Calculated properties

Q: What does r2SCAN-D4/SMD//B3LYP-D4 with no outer waters give for the aqueous conversion of [Nb(O2)2(OH)(H2O)3] (distorted dodecahedral, singlet, ligand bound by 4 O) to [Nb(HO2)(O2)(OH)2(H2O)2] (pentagonal bipyramidal, singlet, ligand bound by 3 O, protonated at O) (balanced by liquid water; ligand, in any protonation state: peroxide) (remark: not checked against measurements)?
A: The ΔG°(25 °C) is 16.3 kJ/mol.

Q: What does r2SCAN-D4//ωB97X-D3(BJ) give for the gas-phase dissociative ionization e⁻ + EtCHO → CH2CHO + CH3⁺ + 2 e⁻ (parent molecule: propanal)?
A: The thermochemical threshold at 0 K is 13.31 eV.

Task: estimate the ωB97M-V//ωB97X-D3(BJ) result for gaseous GaH2(PH3) (name: dihydrido(phosphine)gallium).
Answer: proportion of Ga 4p character in the extra electron's orbital in the optimised anion structure 53 %, proportion of Ga 4s character in the extra electron's orbital in the optimised anion structure 23 %, proportion of H 1s character in the extra electron's orbital in the optimised anion structure 17 % and r_rms of the extra electron's orbital in the relaxed anion 2.1 angstrom

Task: estimate the HSE06-D3(BJ)//r2SCAN+rVV10 result for the reaction O-H* + Ru(PhEt)(Et-chd) → O-Ru(PhEt)(Et-chd·H)* (Ru(PhEt)(Et-chd) = (1-ethyl-1,4-cyclohexadiene)(ethylbenzene)ruthenium) on Cu2O(100) with a bridging OH density of 5.6 nm⁻², as a model of the native oxide on Cu (1.43 nm² supercell) (remark: r2SCAN+rVV10 missed its lab check on barriers; a lower path may exist; crowded by its periodic images).
Answer: energy barrier with respect to the adsorbed state 2.04 eV

Task: estimate the CCSD(T)//ωB97X-D3(BJ) result for the gas-phase dissociation SiH3Me → SiH2Me + H (remark: not checked against measurements).
Answer: ΔE_diss(0 K) 3.94 eV

Task: estimate the r²SCAN result for Cu (space group Fm-3m) ([100] tensile test at a constant confining pressure of 4 GPa, other stresses relaxed, stress and strain measured from the hydrostatically compressed state).
Answer: lateral strain ε_lat normal to the plane containing the load axis and [010] at 1% longitudinal tensile strain -0.4 %, lateral strain ε_lat normal to the plane containing the load axis and [010] at 2.5% longitudinal tensile strain -1.0 %, lateral strain ε_lat normal to the plane containing the load axis and [010] at 5% longitudinal tensile strain -1.9 % and lateral strain ε_lat normal to the plane containing the load axis and [010] at 7.5% longitudinal tensile strain -2.6 %

Task: estimate the r2SCAN+rVV10 result for a surface O atom (bonded to 2 H and Zn; donating 2 H bonds to O; 0.6 Å above the adsorbate-free surface's top heavy atom) beside intact adsorbed MoO2Cl2 on hydroxylated wurtzite ZnO(0001), with 5.6 bridging OH per nm² (coverage 0.92 per nm²) (remark: the slab has an unscreened polarization field; partly dissociated, with a bond stretched by over 18%; a bond of the surface opens).
Answer: shortest O–H bond length 0.98 angstrom, longest O–H bond length 1.00 angstrom, O–Zn bond length 2.04 angstrom and shortest donated H-bond distance d(H···O) 1.67 angstrom

Task: estimate the r²SCAN result for an O atom (bonded to 3 In at 2.03 to 2.12 Å) in amorphous In-Ga-Zn oxide (In:Ga:Zn = 4:1:1) (defect-free, quenched sample 4) (remark: such values missed their lab check; a learned potential made the glass).
Answer: ¹⁷O QCC (C_Q) 4.23 MHz and quadrupolar asymmetry parameter η_Q 0.30

Task: estimate the r²SCAN result for an O atom (bonded to 1 In, 1 Ga and 2 Zn at 1.93 to 2.15 Å) in amorphous InGaZnO4 (defect-free, quenched sample 3) (remark: such values missed their lab check; a learned potential made the glass).
Answer: ¹⁷O QCC (C_Q) 2.67 MHz and quadrupolar asymmetry parameter η_Q 0.56

Q: What does ωB97M-V/C-PCM//B3LYP-D4 give for H3PO4-mediated Si–N bond cleavage in the Si(NHSiH3)(NH2)2-NH2 cluster model of SiN_x in water (3 additional explicit H₂O, etchant at 1 mol L⁻¹, associative reaction path) (remark: this method missed its lab check; ωB97M-V's Si-N barriers are far below those from measured etch rates)?
A: The overall free-energy barrier ΔG‡ (25 °C, largest climb from the reactants or any earlier minimum) is 46.5 kJ/mol and the log10(k_Eyring/s⁻¹) per bond at 25 °C with 1 mol/L etchant is 4.6.

Task: estimate the PBEsol on r2SCAN geometries result for Ag_Ta in TaN (space group P-6m2) (remark: not checked against measurements).
Answer: heat of solution of silver (references: bulk Ag and bulk Ta) 5.06 eV

Q: What does scalar-relativistic r2SCAN give for a single gas-phase pair of neutral Sc and Hg atoms (positive sign corresponds to δ+ on Hg, lowest electronic state obtained)?
A: The μ(R = 0.7 Å) is -3.17 D, the μ(R = 0.8 Å) is -2.72 D, the μ(R = 0.9 Å) is -2.89 D, the μ(R = 1 Å) is -3.45 D, the μ(R = 1.1 Å) is -4.18 D and the μ(R = 1.2 Å) is -4.87 D.

Task: estimate the RPBE-D3//r2SCAN+rVV10 result for InBr3 adsorbed on α-cristobalite SiO2(101) with 4.9 single silanols per nm² (coverage 0.61 per nm², intact) (remark: the same calculation in r2SCAN+rVV10 missed its lab check; counts from the monomer, though the vapour can be largely dimers).
Answer: E_ad (negative values indicate attraction to the surface) -0.95 eV

Task: estimate the transition-state theory on r2SCAN+rVV10 result for the reaction RuO4 → RuO3* + O* at a full inhibitor layer of trimethoxy(propyl)silane (bound by Si(nPr)(OMe)3 → SiC6H15O3* + ½ H2; 1.9 per nm²) on clean Ru(0001) surface (supercell area 1.57 nm², p_gas = 10 Pa) (remark: not checked against measurements; a structure isn't fully relaxed; from a constrained structure, not a true saddle; with estimated vibrations).
Answer: decadic logarithm of the reverse reaction rate constant, k in s⁻¹, at 250 °C 12.2 and log10 γ (γ = reaction probability per collision) at 250 °C 0.0

Q: What does CCSD(T)//ωB97X-D3(BJ) give for the gas-phase dissociative electron attachment e⁻ + CH2C≡CH → CH2C + CH⁻ (parent molecule: propargyl radical) (remark: not checked against measurements)?
A: The thermochemical threshold at 0 K is 5.44 eV.

Task: estimate the HSE result for Al_Si in Si2CN4 (space group Aea2) (remark: a lower state may be missing; the host's gap may be too narrow; not checked against measurements).
Answer: (-/0) thermodynamic transition level above the valence band edge 0.63 eV and (-/0) thermodynamic transition level below the conduction band edge 5.19 eV

Task: estimate the ωB97M-V//ωB97X-D3(BJ) (ωB97X-V for some structures) result for the gas-phase ligand-exchange reaction MoCl4 + SiH2Cl2 → MoHCl3 + SiHCl3.
Answer: transmission coefficient κ (Eckart tunneling, highest TS, 100 °C) 1, transmission coefficient κ (Eckart tunneling, highest TS, 200 °C) 1, transmission coefficient κ (Eckart tunneling, highest TS, 300 °C) 1 and transmission coefficient κ (Eckart tunneling, highest TS, 400 °C) 1

Task: estimate the r2SCAN with semicore states result for an O atom (bonded to 2 In and 1 Ga at 1.83 to 2.17 Å) in amorphous oxide of In and Ga in the atomic ratio 1:1 (pristine, quenched model 3) (remark: such values missed their lab check; a learned potential made the glass).
Answer: ¹⁷O QCC (C_Q) 4.83 MHz

Task: estimate the ωB97M-V/SMD//B3LYP-D4 result for the third transition state in the aqueous cleavage of the Si-O bond of SiF3-OSi(NH2)3 (a cluster model of silicon oxynitride) by OH⁻ (3 further explicit waters, etchant at 1 mol/L, associative path; at this point: Si-O forms).
Answer: Si-O WBO (bond to leaving group) 0.62, net atomic charge of the silicon centre from intrinsic atomic orbitals 1.98 e, IAO charge on the leaving O -1.03 e and Si-O Wiberg bond order (forming bond) 0.07

Task: estimate the r²SCAN result for an In atom (bonded to 5 O; to 4 O without the defect; 2.72 Å from the defect) at interstitial H (charge -1; as a hydroxyl; nearest metals In at 2.7 Å, In at 2.7 Å, In at 2.9 Å, In at 3.1 Å and Zn at 3.1 Å) in amorphous oxide of In and Zn in the atomic ratio 1:1 (remark: not checked against measurements; a learned potential made the glass; it may ionize in a larger cell; metals trap two of the electrons, and in HSE06 such forms are almost never as stable as charge +1; includes a lasting rearrangement of the glass; without the cell's charged background, about 0.2 eV higher per unit of positive charge; with the core hole its sign may differ).
Answer: initial-state In 1s binding energy relative to the average for indium in the defect-free film 0.04 eV and initial-state In 1s core-level shift (CLS) from the same atom's binding energy in the pristine structure -0.20 eV

Q: What does DFT-LDA give for perovskite BaSnO3 ((111) film at 0% biaxial strain, space group R-3c, pseudocubic axes a ≤ b ≤ c) (remark: the same calculation in r2SCAN+rVV10 missed its lab check; its symmetry isn't settled; r2SCAN+rVV10 missed a lab check of how strain shifts anatase's soft mode)?
A: The soft-mode frequency ω_s in the a direction is 129 cm⁻¹, the soft TO mode frequency for E ∥ b is 129 cm⁻¹, the soft phonon frequency for polarization along c is 129 cm⁻¹, the relative weight of the soft mode in the phonon part of the permittivity (E ∥ a) is 0.11, the fraction of the b-axis ionic permittivity due to the soft mode is 0.14 and the Δε_soft/ε_ion along c is 0.14.

Task: estimate the LC-ωPBE-D3(BJ)/SMD//B3LYP-D4 result for hydrolytic cleavage of the gallium–phosphorus bond of the GaP model compound Ga(OH)2(H2O)-PH2 by H2O in an aqueous medium (extra explicit H2O: 6, medium: pure water, reaction: hydrolysis) (remark: this method missed its lab check; the change with temperature is unreliable; the metal has fewer neighbors than in many solids, so may react far more easily than its film; the metal may hold too few waters; ωB97M-V's barriers on metals are below measured ones).
Answer: log10 of the pseudo-first-order Eyring rate constant per bond in s⁻¹ at 80 °C in pure water 5.1 and log10 of the pseudo-first-order Eyring rate constant per bond in s⁻¹ at 160 °C in pure water 4.5

Q: What does transition-state theory on rev-vdW-DF2//r2SCAN+rVV10 give for the reaction O-H* + Mo(MeCp)(CO)2(NO) → O-Mo(CO)2(NO)* + MeCpH (Mo(MeCp)(CO)2(NO) = dicarbonyl(methylcyclopentadienyl)(nitrosyl)molybdenum) on hydroxylated m-ZrO2(-111) with 4.5 bridging OH/nm² (supercell area 1.33 nm², p_gas = 10 Pa) (remark: this method missed its lab check on sticking probabilities; with estimated vibrations)?
A: The Arrhenius E_a of the reaction from the adsorbed state at 250 °C is 0.90 eV, the log10 of the forward rate constant from the adsorbed state (s⁻¹) at 250 °C is 4.4, the decadic logarithm of the reverse reaction rate constant, k in s⁻¹, at 250 °C is 11.3 and the log10 γ (γ = reaction probability per collision) at 250 °C is -7.7.

Q: What does r2SCAN+rVV10 give for an orthorhombic (Pca2_1) ZrO2(001) ferroelectric capacitor with N-terminated MoN(0001) electrodes at zero bias (8 cation planes thick, NiAs-type MoN strained to fit the film, abrupt single-domain model, polarization counted from cubic fluorite, at the interface that the polarization points away from) (remark: not checked against measurements; the electrode is strained by up to 7.6%; an electrode reconstructed)?
A: The film–electrode spacing, measured from the outermost cations to the first electrode plane is 3.83 angstrom, the intralayer buckling of the electrode's 1st layer is 0.36 angstrom, the Q_Bader/A of the electrode's nearer half is 1.98 e/nm², the average Bader charge per O atom in the film's outermost O layer is -1.21 e and the largest outward offset of the film's O from its terminal cation layer is 1.30 angstrom.